the reaction CH3C(C)CHC(CH)CH3* → CH3C(C)CHC(C)CH3* + H* on Ru(0001) by r²SCAN+rVV10//rev-vdW-DF2 (remark: not checked against measurements) => reaction energy at infinite separation of the adsorbed species -0.44 eV
the reaction MoCp(CO)2(NO)* + O* → MoCp(CO)(NO)* + CO2* on Mo(321) by RPBE//rev-vdW-DF2 (remark: this method puts whole depositions too far uphill) => reaction energy at infinite separation of the adsorbed species 0.91 eV